Mg6SeS5 [No. 12]; r2SCAN meta-GGA; shear modulus μ 55 GPa; Young's modulus of elasticity 134 GPa
NaLaSe2 [No. 166]; r2SCAN+rVV10; shear modulus μ 24 GPa; Young's modulus of elasticity 59 GPa
V3Re4N5 [No. 187]; r2SCAN meta-GGA; shear modulus μ 248 GPa; Young's modulus of elasticity 613 GPa
Zr5Cd4SnB8 [No. 160]; r2SCAN meta-GGA; shear modulus μ 87 GPa; Young's modulus of elasticity 213 GPa